Calculated properties

Calculations on rhombohedral As2 Ge1 Se4 in R-3m with optB86b-vdW yield a density of 5.61 g/cc and an E_compound − E_competing phases of 4 meV/atom.